Simulation summary

[PBE0-D3(BJ)//ωB97X-D3(BJ)] the gas-phase ligand exchange Ni(CH2CHCH2)2 + AlCl3 → Ni(CH2CHCH2)Cl + Al(CH2CHCH2)Cl2 (remark: not checked against measurements; a lower saddle may exist): H(TS) − ΣH(isolated starting reactants) at 298 K for step 1 of 2 on the singlet path = -44.6 kJ/mol
[transition-state theory on r2SCAN+rVV10 with PBEsol's prefactor] a single Rh adatom at an A step (with a square microfacet) of Ru(0001) (remark: this method missed its lab check on barriers; the program warned about an electronic state; the slab's magnetism may be an artefact): hopping rate per path for step descent at 25 °C = 0.0032 s⁻¹, hopping rate per path for step descent at 100 °C = 3.2 s⁻¹, hopping rate per path for step descent at 250 °C = 8500 s⁻¹, hopping rate per path for step descent at 400 °C = 680000 s⁻¹
[DFT-r2SCAN] additional Ru atom in organosilicate glass (SiCOH) with a 25% fraction of CH2 bridging groups, total charge +2, E_F halfway between the band edges, sample mean over cells with the metal at each cell's lowest-energy site (remark: not checked against measurements; the glass is a bond-switching model): E_sol (ref. bulk Ru) = 7.59 eV, insertion energy relative to an isolated Ru atom = 1.32 eV
[ωB97M-V//ωB97X-D3(BJ)] electron-induced loss of a singly charged fluorine cation from gas-phase MoHF2 leaving neutral MoHF and 2 free electrons (remark: not checked against measurements): thermodynamic threshold energy at 0 K = 22.80 eV